First-principles data

formula  case  method  remark  result
ZrO2 in space group Pca2₁ (No. 29)  (111) film at +3% biaxial strain, lowest unconstrained path found for polarization reversal in 32 formula units  HSE06 on r2SCAN+rVV10 geometries  -  computed band gap (at the transition state) 5.7 eV
Si-doped m-HfO2 (P21/c), 18.8 cat% Si  stress-free, one quasi-random Hf26Si6O64 cell  r²SCAN  not checked against measurements; the monoclinic phase is strongly distorted  computed band gap (counting any defect levels) 4.3 eV
layered hexagonal phase of GaN with a boron cation fraction of 25%, constrained to stay flat  stress-free, one quasi-random Ga36B12N48 cell  r²SCAN  the same calculation in HSE06 missed its lab check  computed band gap (counting any defect levels) 2.5 eV
monoclinic (P21/c) HfO2 with Gd on 12.5% of the cation sites and compensating vacancies on 3.12% of the O sites  stress-free, one quasi-random Hf28Gd4O62 cell  HSE06  not checked against measurements; 4f levels left out  computed band gap (counting any defect levels) 5.3 eV
zinc-blende-type GaN alloyed with Er at a cation fraction of 8.33%  stress-free, one quasi-random Ga44Er4N48 cell  r2SCAN+rVV10  the same calculation in HSE06 missed its lab check; 4f levels left out  computed band gap (counting any defect levels) 2.2 eV
perovskite-phase SrTiO3  (111) film clamped to the lattice of BaSnO3, space group Cc  DD-PBE0 on r2SCAN+rVV10 geometries  not checked against measurements  computed band gap 4.2 eV
polar orthorhombic (Pca21) HfO2 with Al on 12.5% of the cation sites and Nb on 12.5% of the cation sites  stress-free, one quasi-random Hf24Al4Nb4O64 cell, lowest unconstrained path found for polarization reversal in 32 formula units  HSE06 on r2SCAN+rVV10 geometries  the saddle is unconfirmed  computed band gap (at the transition state) 4.9 eV
non-polar orthorhombic (Pbcn) HfO2 with Zr on 75% of the cation sites, with the dopants filling adjacent cation planes in turn, normal to the polar phase's b axis  stress-free, Zr24Hf8O64 cell  HSE06 on r2SCAN+rVV10 geometries  -  computed band gap (counting any defect levels) 6.3 eV
rutile-structured TiO2 with Ti-site co-substitution of 1 Zn and 1 W per 8-f.u. supercell  lowest arrangement found, stress-free, space group Cm  LDA  not checked against measurements; functionals give different space groups  computed band gap 1.9 eV
Pca2₁ Hf0.5Zr0.5O2 with 3.12% Ta on cation sites and 1.56% N on anion sites  stress-free, one quasi-random Zr16Hf15TaO63N cell  r2SCAN+rVV10  not checked against measurements  computed band gap (counting any defect levels) 4.0 eV
Hf0.5Zr0.5O2:Gd (Pca2₁, 12.5% cation-site substitution, 3.12% of O sites vacant for charge balance)  (111) film at 0% biaxial strain, one quasi-random Hf14Zr14Gd4O62 cell  HSE06 on r2SCAN+rVV10 geometries  not checked against measurements; 4f levels left out  computed band gap (counting any defect levels) 5.3 eV
zinc-blende AlN co-doped with 8.33% Ca on the cation sublattice and 8.33% O on the anion sublattice  stress-free, one quasi-random Al44Ca4N44O4 cell  HSE06 on r2SCAN+rVV10 geometries  this method missed its lab check  computed band gap (counting any defect levels) 4.0 eV
a parallel bilayer of H-MoTe2 in AbA BcB stacking  at +4% biaxial strain, sites lettered from the bottom, anions in capitals  HSE06 on r2SCAN+rVV10 geometries  not checked against measurements  computed band gap 0.7 eV
charge-compensated Pb-doped tetragonal Hf0.5Zr0.5O2 (P42/nmc) with Pb on 6.25% of cation sites and vacancies on 3.12% of O sites  stress-free, one quasi-random Hf15Zr15Pb2O62 cell  HSE06 on r2SCAN+rVV10 geometries  not checked against measurements; the tetragonal cell is distorted, and is tetragonal only on average  computed band gap (counting any defect levels) 4.4 eV
layered hexagonal phase of ZnO with a magnesium cation fraction of 33.3%, constrained to stay flat  clamped to the wurtzite phase's (0001) plane at +3% biaxial strain, one quasi-random Zn32Mg16O48 cell  HSE06 on r2SCAN+rVV10 geometries  this method missed its lab check  computed band gap (counting any defect levels) 3.5 eV
Hf0.5Zr0.5O2:(In,Nb) in the polar Pca2₁ phase, on 12.5% and 12.5% of cation sites respectively  stress-free, one quasi-random Hf12Zr12In4Nb4O64 cell  HSE06  not checked against measurements  computed band gap (counting any defect levels) 4.7 eV
ZrO2:Gd (Pca2₁, 6.25% cation-site substitution, 1.56% of O sites vacant for charge balance)  (111) film at -2% biaxial strain, one quasi-random Zr30Gd2O63 cell, uniform polarization reversal through the tetragonal structure  HSE06 on r2SCAN+rVV10 geometries  the polar phase is strongly distorted; 4f levels left out  computed band gap (at the transition state) 5.2 eV
5-layer stack of BN in Ab Bc Ca Bc Ca stacking  sites lettered from the bottom, anions in capitals  r2SCAN+rVV10  not checked against measurements  computed band gap 4.8 eV
HfO2:Ba (Pca2₁, 9.38% cation-site substitution, 4.69% of O sites vacant for charge balance)  stress-free, one quasi-random Hf29Ba3O61 cell, uniform polarization reversal with the polar and spacer layers swapping roles  HSE06 on r2SCAN+rVV10 geometries  a more distorted form of the stress-free polar phase is lower; includes an atom's hop to another site; another path to the same state is lower  computed band gap (at the transition state) 5.4 eV
O-deficient, Er-doped monoclinic HfO2 (P21/c), 6.25% of cation sites holding Er and 1.56% of O sites empty for charge neutrality  clamped to the polar phase's (111) plane at 0% biaxial strain, in its own lowest orientation, one quasi-random Hf30Er2O63 cell  PBEsol  not checked against measurements; the monoclinic phase is strongly distorted; 4f levels left out  computed band gap (counting any defect levels) 3.9 eV
180-degree domain wall lying in the (100) plane of tetragonal BaTiO3  at -1% biaxial strain across the polar axis  r2SCAN+rVV10  not checked against measurements  computed band gap (of a single domain, on the supercell's k-mesh) 2.3 eV; computed band gap (with the walls, on the supercell's k-mesh) 2.3 eV; valence band edge relative to a single domain's 0.00 eV; conduction band edge relative to a single domain's -0.01 eV
HfO2 in space group Pca2₁ (No. 29)  (111) film at -1% biaxial strain  LDA  not checked against measurements  computed band gap 4.4 eV
wurtzite GaN with Sc on 25% of the cation sites  (0001) film at -3% biaxial strain, one quasi-random Ga36Sc12N48 cell, lowest unconstrained path found for polarization reversal in 48 formula units  HSE06 on r2SCAN+rVV10 geometries  -  computed band gap (at the transition state) 3.7 eV
polar orthorhombic (Pca21) ZrO2 with Y on 12.5% of the cation sites and Nb on 12.5% of the cation sites  stress-free, one quasi-random Zr24Y4Nb4O64 cell  HSE06  not checked against measurements  computed band gap (counting any defect levels) 4.7 eV